Calculated properties

With SOGGA, we obtain for AgAlTe2 (space group #38) a density of states within about 0.4 eV of the Fermi level of 0.194 states/eV per atom.
Calculations on Bi5Ir2O12 (space group #12) with GGA-PBEsol yield a density of states within about 0.4 eV of the Fermi level of 0.313 states/eV per atom.
Calculations on BaO6SrTaZr (space group #129) with r²SCAN yield a density of states within about 0.4 eV of the Fermi level of 0.197 states/eV per atom and an energy relative to the F-43m order of -4.251 meV/atom.
Calculations on LaCoNb2O7Br (space group P4/mmm) (-1.5% biaxial strain in the (001) plane) with AM05 yield a density of states within about 0.4 eV of the Fermi level of 0.386 states/eV per atom, a spin polarisation near the Fermi level of -75.20 % and a largest spin moment on one atom of 2.502 μB.
With BEEF-vdW, we obtain for Ti9O17 (space group P-1) (+1% biaxial strain in the (010) plane) a density of states within about 0.4 eV of the Fermi level of 0.560 states/eV per atom.
Calculations on Ge2PbSn3Sr3Zn6 (space group #42) with LDA yield a density of states within about 0.4 eV of the Fermi level of 0.287 states/eV per atom.
With BEEF-vdW, we obtain for Ag3Ga2BiSe6 (space group C2/m) a density of states within about 0.4 eV of the Fermi level of 0.173 states/eV per atom.
Calculations on BeHgPbSe4 (space group #40) with LDA yield a density of states within about 0.4 eV of the Fermi level of 0.417 states/eV per atom.
With r²SCAN+D3(BJ), we obtain for S5Se3TaW3 (space group #8) (biaxially strained by -2% in the (100) plane) a density of states within about 0.4 eV of the Fermi level of 0.268 states/eV per atom, an energy relative to the unstrained cell of 13.64 meV/atom and a mean in-plane stress, positive in tension of -5.791 GPa.
With r²SCAN+rVV10, we obtain for Al3B3N4Sb2 (space group P3m1) (remark: doubtful: the average over energy may be far from the value at the Fermi level itself, and can even change the other way) a density of states within about 0.4 eV of the Fermi level of 0.126 states/eV per atom.
With r²SCAN, we obtain for BC2Hf6 (space group #162) (P-31m ordering, 33% unlike pairs) a density of states within about 0.4 eV of the Fermi level of 0.664 states/eV per atom and an energy relative to the P-31m order with 67% unlike pairs of 17.81 meV/atom.
With LDA, we obtain for Cu4Al (space group P213) (remark: doubtful) a density of states within about 0.4 eV of the Fermi level of 0.297 states/eV per atom.
Calculations on CaIr3LaRh (space group #166) with BLYP yield a density of states within about 0.4 eV of the Fermi level of 0.801 states/eV per atom.
Calculations on Cu4In3Sb2Sn3 (space group #160) with MS1 yield a density of states within about 0.4 eV of the Fermi level of 0.378 states/eV per atom.
Experimentally, Co (phase not stated) has an ordered moment of 1.71 μB (for Co, spin moment, 3d plus 4s, neutron diffraction). With r²SCAN, we obtain for ε-Co (space group #213) a density of states within about 0.4 eV of the Fermi level of 0.910 states/eV per atom, a spin polarisation near the Fermi level of -71.78 % and a largest spin moment on one atom of 1.867 μB.
With AM05, we obtain for ordered Hf1.5Ti0.5CS (space group #187) a density of states within about 0.4 eV of the Fermi level of 0.237 states/eV per atom.
With BEEF-vdW, we obtain for O12Si2Y5 (space group #12) (using the Y5Ge2O12 cell parameters) a density of states within about 0.4 eV of the Fermi level of 0.608 states/eV per atom.
With rMS-RPBEl, we obtain for Mo2Pt2Se5Te3 (space group P3m1) a density of states within about 0.4 eV of the Fermi level of 0.532 states/eV per atom.
Calculations on Mo2O8TaTi (space group #187) with HSE yield a density of states within about 0.4 eV of the Fermi level of 0.162 states/eV per atom, a spin polarisation near the Fermi level of -27.29 % and a largest spin moment on one atom of 0.525 μB.
Calculations on As2CrNi3 (space group #72) (using the CrPd3As2 cell parameters) with r²SCAN yield a density of states within about 0.4 eV of the Fermi level of 0.789 states/eV per atom, a spin polarisation near the Fermi level of 2.85 % and a largest spin moment on one atom of 3.532 μB.
Calculations on Hf2SnV2Te10 (space group P-3m1) with LDA yield a density of states within about 0.4 eV of the Fermi level of 0.629 states/eV per atom, a spin polarisation near the Fermi level of 43.56 % and a largest spin moment on one atom of 1.325 μB.
Calculations on InRuS4 (space group #14) with SOGGA yield a density of states within about 0.4 eV of the Fermi level of 0.471 states/eV per atom.
With mBEEF, we obtain for HfN3Ti2 (space group #11) a density of states within about 0.4 eV of the Fermi level of 0.379 states/eV per atom.
With GGA-PBEsol, we obtain for Ni5PdSe2Te6 (space group #160) a density of states within about 0.4 eV of the Fermi level of 0.599 states/eV per atom.